Computed values

1. Ag₃Al₂Au₃GaY₃ (Imm2, No. 44), [001] axis strained by +3.6%, remaining dimensions unchanged: HSE06 hybrid DFT calculated bandgap energy 0.0 eV
2. YInSbAsO8 (I-4m2): r2SCAN meta-GGA V/N 13 Å³/atom